Computed values

compound	symmetry	theory	phonon free energy F<sub>ph</sub>(50 K) [meV/atom]	phonon free energy F<sub>ph</sub>(100 K) [meV/atom]	phonon free energy F<sub>ph</sub>(200 K) [meV/atom]	phonon free energy F<sub>ph</sub>(298 K) [meV/atom]	phonon free energy F<sub>ph</sub>(600 K) [meV/atom]	phonon free energy F<sub>ph</sub>(1000 K) [meV/atom]
K<sub>2</sub>NaAlP<sub>2</sub>	Ibam, #72	r²SCAN+rVV10	35	32	15	-13	-139	-365
K2Zn(SeO3)2	R-3m	DFT-r2SCAN	56	54	39	17	-91	-289
Cu<sub>2</sub>HgGeSe<sub>2</sub>S<sub>2</sub>	C2, #5	DFT-r2SCAN	29	24	1	-32	-177	-429
tau-boride Ti<sub>3</sub>Ni<sub>20</sub>B<sub>6</sub>	-	DFT-r2SCAN	52	50	40	21	-76	-263
MnPdAs	P-62m, #189	DFT-r2SCAN	22	16	-11	-48	-208	-479
Ba<sub>2</sub>Mn<sub>2</sub>OSe<sub>2</sub>F<sub>2</sub>	I4/mmm, #139	DFT-r2SCAN	30	26	6	-25	-162	-404
EuH2	Pnma	DFT-r2SCAN	108	105	95	79	5	-142
PtTe<sub>2</sub>F	C2/m, #12	r²SCAN+rVV10	27	22	0.0	-34	-180	-434
Rb<sub>2</sub>MnBr<sub>4</sub>	I4/mmm, #139	r²SCAN+U+rVV10	14	4	-31	-77	-265	-575
BaIn4	I4/mmm	DFT-r2SCAN	14	5	-29	-74	-259	-565
alpha-PbO2-type ZnF<sub>2</sub>	-	DFT-r2SCAN	48	46	34	13	-91	-288
SnTeSe<sub>4</sub>	P2/m, #10	r²SCAN+rVV10	22	16	-10	-48	-207	-478
SrFeRuO6	P312	r²SCAN+U	68	67	58	42	-43	-210
PdAlCr<sub>4</sub>S<sub>8</sub>	I-4m2, #119	DFT-r2SCAN	47	45	34	13	-90	-285
Sn<sub>2</sub>GeSi	I-42d, #122	DFT-r2SCAN	33	29	9	-21	-156	-394
cotunnite (PbCl<sub>2</sub>)	-	r²SCAN+rVV10	20	13	-16	-56	-223	-504
NaCaLaH<sub>6</sub>	P3, #143	DFT-r2SCAN	113	111	104	91	26	-107
Co<sub>2</sub>GeS<sub>4</sub>	Fd-3m, #227	DFT-r2SCAN	41	39	27	4	-107	-313
Mg14NiMnO16	Pmmm	r²SCAN+U	72	71	67	56	-14	-162
Cu<sub>2</sub>InAlSe<sub>3</sub>S	P1, #1	DFT-r2SCAN	32	27	6	-25	-163	-405
Ba<sub>5</sub>Ru<sub>2</sub>O<sub>10</sub>	C222<sub>1</sub>, #20	DFT-r2SCAN	50	47	32	8	-105	-311
SrMnSbF	P4/nmm, #129	DFT-r2SCAN	28	24	3	-29	-169	-416
monoclinic BaAgBiS₃	P2₁/m, No. 11	r²SCAN+rVV10	24	18	-7	-44	-199	-464
Cs<sub>2</sub>VF<sub>6</sub>	Immm, #71	r²SCAN+U	42	36	15	-15	-148	-382
NaPrTiO<sub>4</sub>	P4/nmm, #129	DFT-r2SCAN	59	57	46	26	-71	-256
chalcopyrite CdSiAs2	I-42d	DFT-r2SCAN	36	31	12	-18	-150	-384
Sb2TeSe2	R3m	r²SCAN+rVV10	17	10	-20	-61	-234	-522
KMnSb	P4/nmm, #129	r²SCAN+rVV10	22	17	-8	-45	-200	-466
NaLiAl2Te4	I-4	r²SCAN+rVV10	30	24	0.0	-35	-183	-438
ScAl<sub>2</sub>CON	R-3m, #166	DFT-r2SCAN	85	84	80	69	6	-132
antifluorite Mg<sub>2</sub>Ge	-	DFT-r2SCAN	36	34	19	-6	-125	-343
Ta<sub>5</sub>Ga<sub>3</sub>	I4/mcm, #140	DFT-r2SCAN	29	25	5	-26	-165	-408